{"compound": "BAlN2", "space_group": "Pmc21", "method": "GGA-PBEsol", "remark": "doubtful", "harmonic average of the effective mass of holes over crystal directions [m_e]": 0.908}